Calculated properties

Task: estimate the DFT-LDA result for Cu$_{2}$ZnGeSe$_{2}$S$_{2}$ (C2).
Answer: mixing enthalpy with respect to I-42m Cu$_{2}$ZnGeSe$_{4}$ and I-42m Cu$_{2}$ZnGeS$_{4}$ 0.862 meV/atom